DFT results

With r2SCAN with HSE06 band edges, we obtain for a H vacancy defect in Ba(OH)Br in No. 62 a (+/0) CTL above the VBM of 0.77 eV, a donor ionization energy (+/0) of 4.98 eV, an acceptor ionization energy (0/−) of 2.21 eV and a (0/−) CTL below the CBM of 3.54 eV.
With r2SCAN with HSE06 band edges, we obtain for a Fe-for-Al substitution in Al2CS in No. 115 a photoluminescence linewidth at 300 K for recombination of a valence-band hole with the defect in charge state 0 of 0.33 eV.
With r²SCAN, we obtain for the (110) facet of löllingite (FeAs2) (outermost layer As, subsurface As and 2 Fe, from the bulk band edges) an IP of 5.17 eV.
With r2SCAN+rVV10, we obtain for GaTe in C2/m a monolayer thickness excluding van der Waals radii of 5.39 Å, a d_interlayer (bulk) of 7.57 Å and a closest atomic contact between neighboring layers of 4.00 Å.